Computed values

Crystal	Case	Theory	Remark	Result
SiH4 adsorbed on the C6H6-precovered, Si-terminated C54-TiSi2(111) surface (1.7 C6H6/nm²)	supercell area of 1.82 nm²	rev-vdW-DF2	this method missed its lab check on clean surfaces; a pose with a barely broken bond is lower; an adsorbed state may be short-lived	binding energy to the surface (negative if bound) -0.25 eV
Si2Cl6 adsorbed on bare wurtzite ZnO(10-10)	coverage 0.75 per nm², intact	HSE06-D3//r2SCAN+rVV10	not checked against measurements; at best metastable, as a reacted form is lower in r2SCAN+rVV10	ΔE_ads (negative means binding) -2.50 eV
SiH3CH3 adsorbed on Si-terminated tetragonal WSi2(112) precovered with 12.9 O per nm²	1.24 nm² cell	r2SCAN+rVV10//rev-vdW-DF2	the same calculation in rev-vdW-DF2 missed its lab check on clean surfaces; the surface itself rearranges; may include a further rebuilding of the surface	binding energy to the surface (negative if bound) -0.64 eV
atomic nitrogen on the bare Re(0001) surface	0.95/nm² coverage	vdW-DF2	the same calculation in r2SCAN+rVV10 missed its lab check	ΔE_ads (negative means binding) -6.20 eV; adsorption energy relative to ½ N2 -1.09 eV